DFT results

Crystal  Symmetry  Functional  Result
Ca2Ag3Cl8  C2/m  r²SCAN+rVV10  distance to the next valence band of its spin 0.00 eV
Cs₂MnF₅  P4/mmm  r²SCAN+U  distance to the next valence band of its spin 1.38 eV
BaCo2(AsO4)2  P-1  r²SCAN+U  distance to the next valence band of its spin 0.01 eV
BiMg₃₀CoO₃₂  P4/mmm  r²SCAN+U  distance to the next valence band of its spin 0.00 eV; distance to the valence top of the other spin 0.81 eV
LiCdCoF₆  C2/c  r²SCAN+U  distance to the next valence band of its spin 0.08 eV
RbK₂UF₆  R3  r²SCAN+U  distance to the next valence band of its spin 0.01 eV
La₂NiO₃F₂  Cccm  r²SCAN+U  distance to the next valence band of its spin 0.63 eV
Li₃Bi₂NpSe₆  C2/m  r²SCAN  distance to the next valence band of its spin 0.09 eV
FeHfTaO₆  P4₂nm  r²SCAN+U  distance to the next valence band of its spin 0.17 eV
Tl₂SrUS₄  P2/m  r²SCAN+rVV10  distance to the next valence band of its spin 0.34 eV
PbFeIO₆  P312  r²SCAN  distance to the next valence band of its spin 0.00 eV
Rb₂RhO₄  C2/m  r²SCAN  distance to the next valence band of its spin 0.00 eV